First-principles data

Q: What does GGA-PBE give for BiO6RuSc2 in R3, No. 146 (on the lattice of BiRuFe2O6)?
A: The net spin moment is 0.10 μ_B/atom.

Task: estimate the r²SCAN result for CsF4Ni in P4/n, No. 85.
Answer: maximum local spin moment 1.010 μB

Task: estimate the GGA-PBEsol result for O4SiTi in P2, No. 3.
Answer: average volume per atom 16.4 Å³ per atom

Q: What does SevenNet-l3i5 (machine-learned potential) give for TaMo3As4 in Fmm2?
A: The energy relative to the Pmm2 ordering is -0.846 meV per atom.

Q: What does r²SCAN give for Al2La3O9Ti in Cmmm, No. 65 (+1.6% biaxial strain in the (001) plane)?
A: The length of lattice vector a is 5.495 Å, the b lattice parameter is 16.53 Å, the c-axis lattice parameter is 3.813 Å, the ρ_calc is 6.353 g/cm³, the avg. NN distance r_NN is 2.054 Å and the smallest first-neighbour distance of titanium is 1.906 Å.

Task: estimate the HSE06@PBE result for BeCd2Se4Zn in Pm, No. 6.
Answer: calculated lowest direct bandgap 1.743 eV

Task: estimate the LDA result for CdMg5Te6 in C2, No. 5 (-1% uniaxial strain along [010]).
Answer: directionally averaged hole effective mass (harmonic mean) 0.416 m₀, elastic strain energy 0.523 meV per atom and applied uniaxial stress (σ > 0 for tension) -0.657 GPa

Q: What does PBE+D3(BJ) give for MoSSe in P-3m1, No. 164 (+2.4% biaxial strain in the (0001) plane)?
A: The lowest zone-centre optic mode frequency (negative when imaginary) is 29.83 cm-1, the average ε_∞ is 14.02 and the n_avg (long-wavelength limit, mean over directions) is 3.744.

Q: What does GFN1-xTB (tight binding) give for ordered InP0.5As0.5 in R-3m, No. 166?
A: The arithmetic mean of the Voigt and Reuss shear moduli is 39.47 GPa, the E_VRH is 104.1 GPa, the elastic stiffness constant C11 is 153.8 GPa, the elastic stiffness constant C12 is 49.57 GPa, the elastic stiffness constant C13 is 85.71 GPa and the elastic stiffness constant C33 is 110.6 GPa.

Q: What does rVV10 give for O2PbZn in Pmma, No. 51?
A: The ρ_calc is 6.926 g/cm³, the avg. NN distance r_NN is 2.120 Å, the length of lattice vector a is 5.764 Å, the b lattice parameter is 5.801 Å, the c-axis lattice parameter is 4.368 Å and the average distance from the Pb site to its 4 nearest neighbors is 2.396 Å.

Task: estimate the r²SCAN result for Ge8S3Se2Te3 in C2/m, No. 12 (remark: doubtful: the gap is so narrow that the bands may be inverted).
Answer: directionally averaged hole effective mass (harmonic mean) 0.037 m₀

Task: estimate the GGA-PBEsol result for K2NiF4-type Ca2O4Si (+1% biaxial strain in the (110) plane).
Answer: static dielectric constant κ 16.6